First-principles data

With r2SCAN+D4, we obtain for the (100) surface of LaAg2Al2 (I4/mmm) (6.7 Å film) a work function φ of 3.68 eV.
Experiment gives MoO2 (P21/c) a work function of 5.9 eV (photoemission spectroscopy). Calculations on tetragonal MoO$_{2}$(101) (5.2 Å thin film) with r2SCAN yield a work function φ of 4.54 eV.
With HSE06, we obtain for the (101) surface of Nb5Ir4Pd (P4/mmm) (5.6 Å film) a work function φ of 4.03 eV.
With r2SCAN, we obtain for Ir$_{4}$CoAl$_{5}$(110) (#123) (6.3 Å thin film) (remark: doubtful) a work function φ of 5.03 eV.